First-principles data

formula; system; theory; remark; result
low-density SiO2 glass; one NH3 molecule, single-cell bottleneck in a ring containing 9 silicon and 9 oxygen atoms, center-to-nearest-atom distance 2.8 Å in the pristine glass, closest approach 2.33 Å between H and O; transition-state theory on r2SCAN+rVV10; "not checked against measurements; the glass is a bond-switching model; may hold only below about 10^2 Pa; one of the path's saddles is unconfirmed, so the barrier may be too low; a lower path may be missing; the top is approximate, as no saddle converged; uncertain by an order of magnitude or more; a real film may be far more permeable"; common logarithm of that cell's permeation coefficient in mol/(m s Pa) for a dilute gas at 25 °C -11.8
a-SiOC (9 at.% C, H-free, Si42C10O64 supercell); one Cl2 molecule; transition-state theory on PBE0-D3(BJ) on r2SCAN+rVV10 geometries; "not checked against measurements; the glass is a bond-switching model; may hold only below about 10^2 Pa; for the intact gas, which may also react with the glass; may be too low, as a cell with no path isn't counted; uncertain by an order of magnitude or more; a real film may be far more permeable; in some cells the top is approximate, as no saddle converged"; log10 permeability in mol/(m s Pa) at 25 °C (dilute-gas limit, median of 4 cells) -29.5
porous organosilicate glass (SiCOH) with two methyl groups to three Si (modelled as Si27C18O45H54); one H2O molecule; transition-state theory on r2SCAN+rVV10; "this method missed its lab check on average over such films; the glass is a bond-switching model; may hold only below about 10^5 Pa; uncertain by an order of magnitude or more; a real film may be far more permeable; in some cells one of the path's saddles is unconfirmed, so the barrier may be too low, or a lower path may be missing"; log10 permeability in mol/(m s Pa) at 25 °C (dilute-gas limit, median of 5 cells) -10.9
phosphosilicate glass (PSG) with P:Si = 1:8 (Si32P4O74 model); one HCl molecule, single-cell bottleneck in a ring containing 8 silicon and 8 oxygen atoms, center-to-nearest-atom distance 1.66 Å in the pristine glass, closest approach 1.91 Å between H and O; transition-state theory on r2SCAN+rVV10; "not checked against measurements; the glass is a bond-switching model; may hold only below about 10^5 Pa; for the intact gas, which may also react with the glass; uncertain by an order of magnitude or more; a real film may be far more permeable"; common logarithm of that cell's permeation coefficient in mol/(m s Pa) for a dilute gas at 25 °C -39.2
amorphous SiBCN containing 8 atomic percent hydrogen (modeled as Si28B24N54C8H10); one triplet O2 molecule; transition-state theory on rev-vdW-DF2 on r2SCAN+rVV10 geometries; "not checked against measurements; the glass is a bond-switching model; the search can miss sites where the gas takes an electron or reacts; may hold only below about 10^5 Pa; for the intact gas, which may also react with the glass; may be too low, as a cell with no path isn't counted; uncertain by an order of magnitude or more; a real film may be far more permeable; in some cells another electronic state may be lower, or the gas reacts beyond the saddle, or counted from a lower form of the glass, or the gas is partly an ion, which semilocal DFT favours, or some of the gas's spin passes to the glass"; log10 permeability in mol/(m s Pa) at 25 °C (dilute-gas limit, median of 4 cells) -35.7
a-C:H (36 at.% H, C96H54); one HF molecule, bottleneck site of one cell, centred 1.6 Å from the nearest atom of the original gas-free glass, encircled by 17 C ring atoms, nearest contact fluorine to hydrogen at 1.91 Å; transition-state theory on r2SCAN+rVV10; "not checked against measurements; the glass is a bond-switching model; uncertain by an order of magnitude or more; a real film may be far more permeable"; "common logarithm of that cell's permeation coefficient in mol/(m s Pa) for a dilute gas at 200 °C -22.2; common logarithm of that cell's permeation coefficient in mol/(m s Pa) for a dilute gas at 400 °C -20.0"
bridged organosilica glass (SiCOH) with 25% CH2 and 75% O bridges (simulated as Si32C16O48H32); one HF molecule; transition-state theory on r2SCAN+rVV10; "not checked against measurements; the glass is a bond-switching model; uncertain by an order of magnitude or more; a real film may be far more permeable"; "log10 permeability in mol/(m s Pa) at 200 °C (dilute-gas limit, median of 5 cells) -13.4; log10 permeability in mol/(m s Pa) at 400 °C (dilute-gas limit, median of 5 cells) -13.9"
amorphous Si4O5N2; one Xe atom, at one cell's bottleneck, in a ring of 9 Si, 2 N and 7 O atoms, centred 1.84 Å from the nearest atom of the undisturbed glass, closest contact Xe to O 2.61 Å; transition-state theory on r2SCAN+rVV10; "not checked against measurements; a learned potential made the glass; uncertain by an order of magnitude or more; a real film may be far more permeable"; "common logarithm of that cell's permeation coefficient in mol/(m s Pa) for a dilute gas at 25 °C -99.4; common logarithm of that cell's permeation coefficient in mol/(m s Pa) for a dilute gas at 200 °C -68.1; common logarithm of that cell's permeation coefficient in mol/(m s Pa) for a dilute gas at 400 °C -52.3; common logarithm of that cell's permeation coefficient in mol/(m s Pa) for a dilute gas at 900 °C -36.2"